First-principles data

- the (01-11) surface of hexagonal (P-3m1) La2O3, with water at a chemical potential of -1.0 eV from a free molecule's energy at 0 K, lowest termination found: r2SCAN+rVV10 (remark: not checked against measurements) H2O surface density 5.5 H2O per nm²
- (100) surface of body-centred tetragonal (P42/mnm) AlN, Δμ_H2O = -1.0 eV relative to a free H2O molecule at 0 K, lowest-energy termination found: r2SCAN+rVV10 (remark: not checked against measurements) H2O surface density 9.2 H2O per nm²
- (010) surface of β (C2/m) Ga2O3, Δμ_H2O = -1.5 eV relative to a free H2O molecule at 0 K, lowest-energy termination found: r2SCAN+rVV10 (remark: not checked against measurements) H2O surface density 5.8 H2O per nm²